Simulation summary

Within LDA+U, PdGdMg2 in I4/mmm (remark: doubtful: it relaxed to a cell whose proportions differ from the given one's by over 8%) is found to have a calculated energy gap of 0.00 eV.

LaCa2PO6 in P2_1/c was studied in GGA-PBEsol, where its formation energy from the elements equals -2.86 eV atom⁻¹.